Calculated properties

* Sn2In2KBr7 (space group Imm2): r2SCAN+rVV10 shifted to the HSE06 gap refractive index in the long-wavelength limit 2.36, high-frequency relative permittivity 5.58, real part of the complex refractive index at 589 nm 2.95, long-wavelength birefringence 0.154, optical birefringence at 589 nm 0.351, E_onset (direct absorption, α = 1/μm) 2.02 eV